## Lu3Ni2Ge3 in Cmcm, r2SCAN structure, axes a < b < c
r2SCAN + Boltzmann transport with a constant mean free path results
remark: not checked against measurements
transverse orbital magnetoresistance Δρ/ρ at Bλ = 100 T nm (averaged over three axes): 1.2 %
transverse orbital magnetoresistance Δρ/ρ at Bλ = 1000 T nm (averaged over three axes): 31 %
orbital magnetoresistance with field parallel to current (average of three axes, B times mean free path = 100 T nm): 0.35 %
orbital magnetoresistance with field parallel to current (average of three axes, B times mean free path = 1000 T nm): 6.3 %

## epsilon-dititanium nitride in P42/mnm, r2SCAN-optimized geometry
PBEsol + Boltzmann transport with a constant mean free path results
remark: not checked against measurements
transverse orbital magnetoresistance Δρ/ρ at Bλ = 100 T nm (averaged over three axes): 1.2 %
transverse orbital magnetoresistance Δρ/ρ at Bλ = 1000 T nm (averaged over three axes): 38 %
orbital magnetoresistance with field parallel to current (average of three axes, B times mean free path = 100 T nm): 0.59 %
orbital magnetoresistance with field parallel to current (average of three axes, B times mean free path = 1000 T nm): 17 %

## monoclinic RbTe6 in C2/c, relaxed using the r2SCAN functional, b the shortest axis and c the longest
LAK + Boltzmann transport with a constant mean free path results
remark: not checked against measurements; without dispersion, so weakly bound layers or chains may lie too far apart
transverse orbital magnetoresistance Δρ/ρ at Bλ = 100 T nm (averaged over three axes): 2.5 %
transverse orbital magnetoresistance Δρ/ρ at Bλ = 1000 T nm (averaged over three axes): 120 %
orbital magnetoresistance with field parallel to current (average of three axes, B times mean free path = 100 T nm): 1.4 %
orbital magnetoresistance with field parallel to current (average of three axes, B times mean free path = 1000 T nm): 51 %

## tetragonal In3Cs2 in I4/mmm, r2SCAN-optimized geometry
PBEsol + Boltzmann transport with a constant mean free path results
remark: not checked against measurements; its Fermi surface is small, so slight doping could change this greatly; it has a gap, or nearly one, in some functional, so may be no metal
transverse orbital magnetoresistance Δρ/ρ at Bλ = 100 T nm (averaged over three axes): 8.0 %
transverse orbital magnetoresistance Δρ/ρ at Bλ = 1000 T nm (averaged over three axes): 270 %
orbital magnetoresistance with field parallel to current (average of three axes, B times mean free path = 100 T nm): 5.5 %
orbital magnetoresistance with field parallel to current (average of three axes, B times mean free path = 1000 T nm): 62 %

## Heusler InPd2Sc in Fm-3m, r2SCAN-optimized geometry
HSE06 + Boltzmann transport with a constant mean free path results
remark: not checked against measurements; the lattice has imaginary phonons at 295 K in one or more functionals
transverse orbital magnetoresistance Δρ/ρ at Bλ = 100 T nm (averaged over three axes): 0.90 %
transverse orbital magnetoresistance Δρ/ρ at Bλ = 1000 T nm (averaged over three axes): 27 %
orbital magnetoresistance with field parallel to current (average of three axes, B times mean free path = 100 T nm): 0.30 %
orbital magnetoresistance with field parallel to current (average of three axes, B times mean free path = 1000 T nm): 8.6 %

## monoclinic CuZr2 in C2/m, r²SCAN geometry, b < c < a setting
LAK + Boltzmann transport with a constant mean free path results
remark: not checked against measurements
transverse orbital magnetoresistance Δρ/ρ at Bλ = 100 T nm (averaged over three axes): 1.9 %
transverse orbital magnetoresistance Δρ/ρ at Bλ = 1000 T nm (averaged over three axes): 50 %
orbital magnetoresistance with field parallel to current (average of three axes, B times mean free path = 100 T nm): 1.2 %
orbital magnetoresistance with field parallel to current (average of three axes, B times mean free path = 1000 T nm): 26 %

## hexagonal ZnSrSi in P63/mmc, r2SCAN-optimized geometry
HSE06 + Boltzmann transport with a constant mean free path results
remark: not checked against measurements
transverse orbital magnetoresistance Δρ/ρ at Bλ = 100 T nm (averaged over three axes): 2.0 %
transverse orbital magnetoresistance Δρ/ρ at Bλ = 1000 T nm (averaged over three axes): 120 %
orbital magnetoresistance with field parallel to current (average of three axes, B times mean free path = 100 T nm): 0.062 %
orbital magnetoresistance with field parallel to current (average of three axes, B times mean free path = 1000 T nm): 1.6 %

## NaTl-type LiZn in Fd-3m, r2SCAN structure
PBEsol + Boltzmann transport with a constant mean free path results
remark: not checked against measurements
transverse orbital magnetoresistance Δρ/ρ at Bλ = 100 T nm (averaged over three axes): 0.43 %
transverse orbital magnetoresistance Δρ/ρ at Bλ = 1000 T nm (averaged over three axes): 17 %
orbital magnetoresistance with field parallel to current (average of three axes, B times mean free path = 100 T nm): 0.29 %
orbital magnetoresistance with field parallel to current (average of three axes, B times mean free path = 1000 T nm): 9.0 %

## YMgGa in P-62m, r2SCAN structure
r2SCAN + Boltzmann transport with a constant mean free path results
remark: not checked against measurements
transverse orbital magnetoresistance Δρ/ρ at Bλ = 100 T nm (averaged over three axes): 2.4 %
transverse orbital magnetoresistance Δρ/ρ at Bλ = 1000 T nm (averaged over three axes): 110 %
orbital magnetoresistance with field parallel to current (average of three axes, B times mean free path = 100 T nm): 0.72 %
orbital magnetoresistance with field parallel to current (average of three axes, B times mean free path = 1000 T nm): 13 %

## BaMg2Si2 in I4/mmm, r2SCAN structure
LAK + Boltzmann transport with a constant mean free path results
remark: not checked against measurements
transverse orbital magnetoresistance Δρ/ρ at Bλ = 100 T nm (averaged over three axes): 3.4 %
transverse orbital magnetoresistance Δρ/ρ at Bλ = 1000 T nm (averaged over three axes): 120 %
orbital magnetoresistance with field parallel to current (average of three axes, B times mean free path = 100 T nm): 1.3 %
orbital magnetoresistance with field parallel to current (average of three axes, B times mean free path = 1000 T nm): 12 %

## hexagonal Hg2Sr in P6/mmm, r2SCAN-optimized geometry
LAK + Boltzmann transport with a constant mean free path results
remark: not checked against measurements; the lattice has imaginary phonons at 295 K in one or more functionals
transverse orbital magnetoresistance Δρ/ρ at Bλ = 100 T nm (averaged over three axes): 1.7 %
transverse orbital magnetoresistance Δρ/ρ at Bλ = 1000 T nm (averaged over three axes): 37 %
orbital magnetoresistance with field parallel to current (average of three axes, B times mean free path = 100 T nm): 0.57 %
orbital magnetoresistance with field parallel to current (average of three axes, B times mean free path = 1000 T nm): 11 %

## K2SrIn7 in Cmcm, r2SCAN structure, axes a < b < c
r2SCAN + SOC + Boltzmann transport with a constant mean free path results
remark: not checked against measurements
transverse orbital magnetoresistance Δρ/ρ at Bλ = 100 T nm (averaged over three axes): 4.5 %
transverse orbital magnetoresistance Δρ/ρ at Bλ = 1000 T nm (averaged over three axes): 93 %
orbital magnetoresistance with field parallel to current (average of three axes, B times mean free path = 100 T nm): 1.3 %
orbital magnetoresistance with field parallel to current (average of three axes, B times mean free path = 1000 T nm): 14 %

## rock-salt scandium monoselenide, r2SCAN-optimized geometry
PBEsol + Boltzmann transport with a constant mean free path results
remark: not checked against measurements; the lattice has imaginary phonons at 295 K in one or more functionals
transverse orbital magnetoresistance Δρ/ρ at Bλ = 100 T nm (averaged over three axes): 0.74 %
transverse orbital magnetoresistance Δρ/ρ at Bλ = 1000 T nm (averaged over three axes): 13 %
orbital magnetoresistance with field parallel to current (average of three axes, B times mean free path = 100 T nm): 0.49 %
orbital magnetoresistance with field parallel to current (average of three axes, B times mean free path = 1000 T nm): 3.6 %

## tetragonal NiScC2 in P4/nmm, r2SCAN-optimized geometry
r2SCAN + Boltzmann transport with a constant mean free path results
remark: not checked against measurements
transverse orbital magnetoresistance Δρ/ρ at Bλ = 100 T nm (averaged over three axes): 0.78 %
transverse orbital magnetoresistance Δρ/ρ at Bλ = 1000 T nm (averaged over three axes): 23 %
orbital magnetoresistance with field parallel to current (average of three axes, B times mean free path = 100 T nm): 0.44 %
orbital magnetoresistance with field parallel to current (average of three axes, B times mean free path = 1000 T nm): 9.5 %

## tetragonal tetrapalladium sulfide (Pd4S) in P-421c, r2SCAN-optimized geometry
HSE06 + Boltzmann transport with a constant mean free path results
remark: not checked against measurements
transverse orbital magnetoresistance Δρ/ρ at Bλ = 100 T nm (averaged over three axes): 1.4 %
transverse orbital magnetoresistance Δρ/ρ at Bλ = 1000 T nm (averaged over three axes): 38 %
orbital magnetoresistance with field parallel to current (average of three axes, B times mean free path = 100 T nm): 0.62 %
orbital magnetoresistance with field parallel to current (average of three axes, B times mean free path = 1000 T nm): 13 %

## orthorhombic RhNbSi in Pnma, relaxed using the r2SCAN functional, b the shortest axis and c the longest
LAK + Boltzmann transport with a constant mean free path results
remark: not checked against measurements
transverse orbital magnetoresistance Δρ/ρ at Bλ = 100 T nm (averaged over three axes): 2.8 %
transverse orbital magnetoresistance Δρ/ρ at Bλ = 1000 T nm (averaged over three axes): 96 %
orbital magnetoresistance with field parallel to current (average of three axes, B times mean free path = 100 T nm): 1.4 %
orbital magnetoresistance with field parallel to current (average of three axes, B times mean free path = 1000 T nm): 29 %

## orthorhombic ZnPdY in Pnma, relaxed using the r2SCAN functional, b the shortest axis and c the longest
HSE06 + Boltzmann transport with a constant mean free path results
remark: not checked against measurements
transverse orbital magnetoresistance Δρ/ρ at Bλ = 100 T nm (averaged over three axes): 2.0 %
transverse orbital magnetoresistance Δρ/ρ at Bλ = 1000 T nm (averaged over three axes): 48 %
orbital magnetoresistance with field parallel to current (average of three axes, B times mean free path = 100 T nm): 0.94 %
orbital magnetoresistance with field parallel to current (average of three axes, B times mean free path = 1000 T nm): 18 %

## hexagonal Ta9Ni2S6 in P-62m, r2SCAN-optimized geometry
PBEsol + Boltzmann transport with a constant mean free path results
remark: not checked against measurements
transverse orbital magnetoresistance Δρ/ρ at Bλ = 100 T nm (averaged over three axes): 3.8 %
transverse orbital magnetoresistance Δρ/ρ at Bλ = 1000 T nm (averaged over three axes): 85 %
orbital magnetoresistance with field parallel to current (average of three axes, B times mean free path = 100 T nm): 1.4 %
orbital magnetoresistance with field parallel to current (average of three axes, B times mean free path = 1000 T nm): 18 %

## cubic Ga7Pt3 in Im-3m, r2SCAN-optimized geometry
PBEsol + Boltzmann transport with a constant mean free path results
remark: not checked against measurements
transverse orbital magnetoresistance Δρ/ρ at Bλ = 100 T nm (averaged over three axes): 4.0 %
transverse orbital magnetoresistance Δρ/ρ at Bλ = 1000 T nm (averaged over three axes): 64 %
orbital magnetoresistance with field parallel to current (average of three axes, B times mean free path = 100 T nm): 2.4 %
orbital magnetoresistance with field parallel to current (average of three axes, B times mean free path = 1000 T nm): 34 %

## RuSb in Pnma, r2SCAN structure, axes b < a < c
PBEsol + Boltzmann transport with a constant mean free path results
remark: not checked against measurements
transverse orbital magnetoresistance Δρ/ρ at Bλ = 100 T nm (averaged over three axes): 1.4 %
transverse orbital magnetoresistance Δρ/ρ at Bλ = 1000 T nm (averaged over three axes): 33 %
orbital magnetoresistance with field parallel to current (average of three axes, B times mean free path = 100 T nm): 0.66 %
orbital magnetoresistance with field parallel to current (average of three axes, B times mean free path = 1000 T nm): 16 %

## orthorhombic Pd2YGe in Pnma, structure relaxed with r2SCAN, axes chosen so that a > b > c
r2SCAN + Boltzmann transport with a constant mean free path results
remark: not checked against measurements
transverse orbital magnetoresistance Δρ/ρ at Bλ = 100 T nm (averaged over three axes): 2.3 %
transverse orbital magnetoresistance Δρ/ρ at Bλ = 1000 T nm (averaged over three axes): 65 %
orbital magnetoresistance with field parallel to current (average of three axes, B times mean free path = 100 T nm): 0.87 %
orbital magnetoresistance with field parallel to current (average of three axes, B times mean free path = 1000 T nm): 16 %

## hexagonal BiIn2 in P63/mmc, r2SCAN-optimized geometry
HSE06 + Boltzmann transport with a constant mean free path results
remark: not checked against measurements; without dispersion, so weakly bound layers or chains may lie too far apart
transverse orbital magnetoresistance Δρ/ρ at Bλ = 100 T nm (averaged over three axes): 4.2 %
transverse orbital magnetoresistance Δρ/ρ at Bλ = 1000 T nm (averaged over three axes): 76 %
orbital magnetoresistance with field parallel to current (average of three axes, B times mean free path = 100 T nm): 1.6 %
orbital magnetoresistance with field parallel to current (average of three axes, B times mean free path = 1000 T nm): 24 %

## orthorhombic Al2CuIr in Cmme, r2SCAN-optimized geometry with lattice parameters a < c < b
LAK + Boltzmann transport with a constant mean free path results
remark: not checked against measurements
transverse orbital magnetoresistance Δρ/ρ at Bλ = 100 T nm (averaged over three axes): 0.79 %
transverse orbital magnetoresistance Δρ/ρ at Bλ = 1000 T nm (averaged over three axes): 44 %
orbital magnetoresistance with field parallel to current (average of three axes, B times mean free path = 100 T nm): 0.32 %
orbital magnetoresistance with field parallel to current (average of three axes, B times mean free path = 1000 T nm): 7.1 %

## Ni2In-type AlZr2, r2SCAN-optimized geometry
LAK + Boltzmann transport with a constant mean free path results
remark: not checked against measurements
transverse orbital magnetoresistance Δρ/ρ at Bλ = 100 T nm (averaged over three axes): 0.85 %
transverse orbital magnetoresistance Δρ/ρ at Bλ = 1000 T nm (averaged over three axes): 31 %
orbital magnetoresistance with field parallel to current (average of three axes, B times mean free path = 100 T nm): 0.25 %
orbital magnetoresistance with field parallel to current (average of three axes, B times mean free path = 1000 T nm): 8.2 %

## alpha-BiLi, r2SCAN-optimized geometry
PBEsol + Boltzmann transport with a constant mean free path results
remark: not checked against measurements
transverse orbital magnetoresistance Δρ/ρ at Bλ = 100 T nm (averaged over three axes): 1.0 %
transverse orbital magnetoresistance Δρ/ρ at Bλ = 1000 T nm (averaged over three axes): 27 %
orbital magnetoresistance with field parallel to current (average of three axes, B times mean free path = 100 T nm): 0.22 %
orbital magnetoresistance with field parallel to current (average of three axes, B times mean free path = 1000 T nm): 5.6 %

## hexagonal Ni7Lu3B2 in P63/mmc, r2SCAN-optimized geometry
r2SCAN + Boltzmann transport with a constant mean free path results
remark: not checked against measurements
transverse orbital magnetoresistance Δρ/ρ at Bλ = 100 T nm (averaged over three axes): 2.5 %
transverse orbital magnetoresistance Δρ/ρ at Bλ = 1000 T nm (averaged over three axes): 53 %
orbital magnetoresistance with field parallel to current (average of three axes, B times mean free path = 100 T nm): 1.1 %
orbital magnetoresistance with field parallel to current (average of three axes, B times mean free path = 1000 T nm): 19 %

## hexagonal InAuLu in P-62m, r2SCAN-optimized geometry
r2SCAN + SOC + Boltzmann transport with a constant mean free path results
remark: not checked against measurements
transverse orbital magnetoresistance Δρ/ρ at Bλ = 100 T nm (averaged over three axes): 1.6 %
transverse orbital magnetoresistance Δρ/ρ at Bλ = 1000 T nm (averaged over three axes): 35 %
orbital magnetoresistance with field parallel to current (average of three axes, B times mean free path = 100 T nm): 0.53 %
orbital magnetoresistance with field parallel to current (average of three axes, B times mean free path = 1000 T nm): 13 %

## orthorhombic CuZr2Si4 in Cmcm, after r2SCAN structural relaxation, unit cell with c < a < b
r2SCAN + Boltzmann transport with a constant mean free path results
remark: not checked against measurements
transverse orbital magnetoresistance Δρ/ρ at Bλ = 100 T nm (averaged over three axes): 3.2 %
transverse orbital magnetoresistance Δρ/ρ at Bλ = 1000 T nm (averaged over three axes): 82 %
orbital magnetoresistance with field parallel to current (average of three axes, B times mean free path = 100 T nm): 1.3 %
orbital magnetoresistance with field parallel to current (average of three axes, B times mean free path = 1000 T nm): 18 %

## B2 InLa, r2SCAN-optimized geometry
LAK + Boltzmann transport with a constant mean free path results
remark: not checked against measurements; the lattice has imaginary phonons at 295 K in one or more functionals
transverse orbital magnetoresistance Δρ/ρ at Bλ = 100 T nm (averaged over three axes): 0.41 %
transverse orbital magnetoresistance Δρ/ρ at Bλ = 1000 T nm (averaged over three axes): 27 %
orbital magnetoresistance with field parallel to current (average of three axes, B times mean free path = 100 T nm): 0.085 %
orbital magnetoresistance with field parallel to current (average of three axes, B times mean free path = 1000 T nm): 2.6 %

## orthorhombic CoLuC2 in Amm2, relaxed using the r2SCAN functional, a the shortest axis and c the longest
HSE06 + Boltzmann transport with a constant mean free path results
remark: not checked against measurements
transverse orbital magnetoresistance Δρ/ρ at Bλ = 100 T nm (averaged over three axes): 1.3 %
transverse orbital magnetoresistance Δρ/ρ at Bλ = 1000 T nm (averaged over three axes): 40 %
orbital magnetoresistance with field parallel to current (average of three axes, B times mean free path = 100 T nm): 0.50 %
orbital magnetoresistance with field parallel to current (average of three axes, B times mean free path = 1000 T nm): 11 %

## tetragonal Bi3In5 in I4/mcm, r2SCAN-optimized geometry
r2SCAN + Boltzmann transport with a constant mean free path results
remark: not checked against measurements; without dispersion, so weakly bound layers or chains may lie too far apart
transverse orbital magnetoresistance Δρ/ρ at Bλ = 100 T nm (averaged over three axes): 11 %
transverse orbital magnetoresistance Δρ/ρ at Bλ = 1000 T nm (averaged over three axes): 200 %
orbital magnetoresistance with field parallel to current (average of three axes, B times mean free path = 100 T nm): 6.3 %
orbital magnetoresistance with field parallel to current (average of three axes, B times mean free path = 1000 T nm): 63 %

## Pd3B in Pnma, r2SCAN structure, axes c < a < b
LAK + Boltzmann transport with a constant mean free path results
remark: not checked against measurements
transverse orbital magnetoresistance Δρ/ρ at Bλ = 100 T nm (averaged over three axes): 2.7 %
transverse orbital magnetoresistance Δρ/ρ at Bλ = 1000 T nm (averaged over three axes): 46 %
orbital magnetoresistance with field parallel to current (average of three axes, B times mean free path = 100 T nm): 1.4 %
orbital magnetoresistance with field parallel to current (average of three axes, B times mean free path = 1000 T nm): 26 %